formula & space group & method & direct absorption onset at α = 1 μm⁻¹ [eV] & calculated absorption onset relative to the band gap [eV] & direct absorption onset at α = 10 μm⁻¹ [eV] & coefficient of direct absorption for 589 nm light [per μm] & ideal solar cell efficiency for a 0.5 μm thick absorber with direct absorption only [%] \\
\hline
Na3AuTe2 & R-3c & r2SCAN+rVV10 shifted to the HSE06 gap & 3.21 & 0.44 & 3.59 & 0.00 & 2.3 \\
barium dititanate & C2/m, no. 12 & r2SCAN shifted to the HSE06 gap & 3.97 & 0.59 & 4.48 & 0.00 & 0.0 \\